{"formula": "Ba5Hf12N18", "sg": "#162", "xc": "DFT-LDA", "volume [Å³/atom]": 13.8}
{"formula": "CaGe3", "sg": "#63", "xc": "r2SCAN meta-GGA", "net moment [μB/atom]": 0.00}